{"compound": "CuGaGe2N4", "space_group": "I-4", "method": "r2SCAN+rVV10", "bulk elastic modulus [GPa]": 202}
{"compound": "GdAgTi₂O₆", "space_group": "Cmc2₁, #36", "method": "DFT (r2SCAN)", "highest magnetic moment on any atom [μB]": 6.87, "μ_0M_s [T]": 0.00, "FM stabilisation energy against the most favourable competing order [meV per magnetic atom]": -1}
{"compound": "NaLaFe₆Pd₂Sb₂₄", "space_group": "R-3, #148", "system": "temperature: 300", "method": "Boltzmann equation in r2SCAN", "isotropic average of the lattice thermal conductivity tensor at 300 K (Boltzmann transport, r2SCAN meta-GGA) [W/mK]": 3.32, "minimum over directions of the lattice thermal conductivity κ_l at 300 K from r2SCAN Boltzmann transport [W/mK]": 3.20, "κ_L,max/κ_L,min at 300 K (r2SCAN, BTE)": 1.12, "mean relative spectral width of the phonon modes at 300 K from Boltzmann transport theory at the r²SCAN level [%]": 0.85, "relative coherence contribution to the lattice thermal conductivity at 300 K (BTE, r2SCAN) [%]": 7.34}
{"compound": "Mg₆MnO₈", "space_group": "Fm-3m, #225", "system": "(100) face", "method": "DFT (r2SCAN)", "surface energy σ [J/m²]": 1.14}
{"compound": "CaBe₃O₄", "space_group": "P-62c, #190", "method": "DFT (r2SCAN)", "V/N [Å³ per atom]": 9.7}
{"compound": "La₅CuGeS₄", "space_group": "R3m, #160", "method": "r2SCAN, from the optical spectrum", "intraband plasma energy ħω_p [eV]": 2.98}
{"compound": "In₃Te₄", "space_group": "R-3m, #166", "system": "spin-orbit: if heavy", "method": "Ziman's formula (on r2SCAN's electron-phonon coupling, with PBEsol's spin-orbit correction)", "d ln ρ_e-ph/dT at T = 300 K (r2SCAN, SOC-corrected where applicable) [% per K]": 0.338}
{"compound": "Ag2CdTiTe4", "space_group": "I-42m", "system": "temperature: 300, bands: hse06, carriers: holes, doping: 19", "method": "strained cells' levels (r2SCAN, without spin-orbit coupling)", "deformation potential constant for holes [eV]": 1.6}